DFT results

(331)-oriented antifluorite rubidium sulfide surface | r²SCAN | surface energy 0.2 J/m2
SrMn$_{5}$Br$_{12}$ (C2/m) | r2SCAN+U+rVV10 | mean atomic volume 28 Å^3/atom
CsCd$_{2}$I$_{5}$ (P2$_{1}$/m) | r2SCAN+rVV10 | ΔH$_{f}$ -0.9 eV atom⁻¹
CdAlSbS (Pmn2$_{1}$), temperature: 300, bands: hse06, carriers: holes, doping: 19 | AMSET without the carriers' screening of phonons (r2SCAN's bands fitted to HSE06's, with spin-orbit coupling) | S (AMSET, p = 10¹⁹ cm⁻³, T = 300 K) 271 μV K⁻¹ | maximum p-type power factor at 300 K from AMSET 9.8 μW/(cm K²) | (S²σ)_max for hole doping along the highest-PF axis (AMSET, T = 300 K) 24.2 μW/(cm K²) | ratio of the maximum p-type power factor along the best axis to the worst-axis power factor at the same carrier concentration (AMSET, 300 K) 649.9 | ZT_max (p-type, T = 300 K, κ$_{ph}$ assumed) 0.26
Sc$_{2}$Se$_{3}$ (scandium(III) selenide) (Fddd) | r²SCAN | net spin moment 0.0 μB/atom
MnCo$_{4}$Ga$_{5}$ (P4/mmm) | r2SCAN+DMFT at 600 K with a fixed double counting | change in resistivity ρ on lowering the assumed scattering rate from Γ to Γ/10 29 % | κ$_{el}$ (DMFT, PM phase, T = 600 K) 13.7 W/(m·K)
Hf$_{2}$NiGa$_{3}$ (Cm) | the Boltzmann equation for a metal (r2SCAN, scaled by Ziman's formula, with PBEsol's spin-orbit correction) | phonon-limited resistivity at 77 K from the Ziman formula (r2SCAN, including any spin-orbit correction) 6.75 μΩ·cm
ferroelectric lithium tantalate | r²SCAN | highest principal lattice thermal conductivity (LTC) at 300 K from an r2SCAN phonon BTE calculation 8.26 W/(m·K)
CuV$_{4}$O$_{11}$ (Cm) | r2SCAN+U with independent particles and r2SCAN+U's gap, at long wavelengths | IPA birefringence Δn(0) in the static limit 0.192 | static refractive index in the independent-particle approximation 2.62
CaNb$_{4}$VO$_{12}$ (P1) | r2SCAN+U | B$_{0}$ 110 GPa
SrZrGeO$_{5}$ (C2/c) | r²SCAN | ΔH$_{f}$ -3.0 eV atom⁻¹
Ca$_{3}$Al$_{2}$O$_{6}$ (tricalcium aluminate) (R-3) | HSE | calculated minimum direct band gap 5.23 eV